DFT results

rock-salt NaBr in Fm-3m, +1% uniaxial strain along [001]
functional: WC
strain energy per atom: 0.305 meV/atom
axial stress under uniaxial loading (tensile positive): 0.387 GPa